{"formula": "amorphous In-Ga-Zn oxide (In:Ga:Zn = 2:1:2)", "case": "In atom (bonded to 6 O at 2.11 to 2.28 Å), defect-free, quenched sample 4", "xc": "r2SCAN meta-GGA", "remark": "such values missed their lab check, which had only other elements; a learned potential made the glass", "¹¹⁵In quadrupolar coupling constant C_Q [MHz]": 147, "electric field gradient asymmetry parameter": 0.74}